DFT results

[GGA-PBEsol] Ta3NbN4O4 [Cm]: cell volume per atom = 13.4 Å³ per atom